DFT results

* ZrSi5N8 (I-4, No. 82), uniaxial [100] strain of -1.6%: PET-OMAD-S (machine-learned potential) energy difference ΔE with respect to the unstrained lattice -0.587 meV per atom, uniaxial stress σ (positive in tension) 0.808 GPa
* Hg2SeTe (R3m), +1% biaxial strain in the (10-10) plane: MACE-MPA-0+D3(BJ) (machine-learned potential) energy difference ΔE with respect to the unstrained lattice 1.095 meV per atom, average in-plane stress (tensile positive) 0.539 GPa
* MoW2O9 (Cmmm, No. 65), uniaxial [001] strain of +1.5%: r2SCAN energy difference ΔE with respect to the unstrained lattice 5.818 meV per atom, uniaxial stress σ (positive in tension) 8.138 GPa
* 8H-zinc(II) sulfide, (10-10) biaxial strain, ε = -0.5%: SevenNet-l3i5+D3(BJ) (machine-learned potential) energy difference ΔE with respect to the unstrained lattice 0.388 meV per atom, average in-plane stress (tensile positive) -0.629 GPa
* scandium orthoaluminate perovskite (Pnma, No. 62), +3% strain along the [001] axis, no transverse cell relaxation: PBEsol (remark: doubtful) energy difference ΔE with respect to the unstrained lattice 9.371 meV per atom
* FeNiB2 (Pmn21, No. 31), (001) biaxial strain, ε = -1%: SevenNet-0 (machine-learned potential) energy difference ΔE with respect to the unstrained lattice 1.470 meV per atom, average in-plane stress (tensile positive) -2.999 GPa
* Zn4WO7 (F-43m, No. 216), (111) biaxial strain, ε = +2%: LDA (remark: doubtful) energy difference ΔE with respect to the unstrained lattice 7.442 meV per atom
* SnSi2C3 (P3m1, No. 156), (0001) in-plane biaxial strain of -3%, no out-of-plane cell relaxation: PBE energy difference ΔE with respect to the unstrained lattice 32.37 meV per atom, average in-plane stress (tensile positive) -14.43 GPa
* ordered Hf0.25Ti0.75O2 (Immm, No. 71), (001) biaxial strain, ε = +2.4%: PET-MAD-S 1.6 (machine-learned potential) energy difference ΔE with respect to the unstrained lattice 22.68 meV per atom, average in-plane stress (tensile positive) 13.30 GPa
* Co3Ni2Si10 (C2/m), +2.4% biaxial strain in the (001) plane: MACE-MPA-0 (machine-learned potential) energy difference ΔE with respect to the unstrained lattice 10.53 meV per atom, average in-plane stress (tensile positive) 5.220 GPa
* Cu2ZnZrS4 (I-42m), -2.25% uniaxial strain along [001]: PBEsol energy difference ΔE with respect to the unstrained lattice 1.216 meV per atom, uniaxial stress σ (positive in tension) -0.842 GPa
* K4PtNi (R-3m, No. 166), uniaxial [1-100] strain of +2%: PET-OMat-S (machine-learned potential) energy difference ΔE with respect to the unstrained lattice 0.387 meV per atom, uniaxial stress σ (positive in tension) 0.177 GPa
* B2NP (R3m, No. 160), (0001) biaxial strain, ε = -1%: PBE energy difference ΔE with respect to the unstrained lattice 2.994 meV per atom, average in-plane stress (tensile positive) -5.293 GPa
* wurtzite InP (P63mc), +1.6% uniaxial strain along [1-100]: PBEsol energy difference ΔE with respect to the unstrained lattice 1.753 meV per atom, uniaxial stress σ (positive in tension) 1.416 GPa
* ordered PbSe0.125Te0.875 (C2/m, No. 12), uniaxial [010] strain of -1.6%: GFN1-xTB (tight binding) energy difference ΔE with respect to the unstrained lattice 1.217 meV per atom, uniaxial stress σ (positive in tension) -0.778 GPa
* ordered Mg0.5Cd0.5Se0.75Te0.25 (P3m1, No. 156), (0001) in-plane biaxial strain of +3.6%, no out-of-plane cell relaxation: PBE energy difference ΔE with respect to the unstrained lattice 21.33 meV per atom, average in-plane stress (tensile positive) 2.922 GPa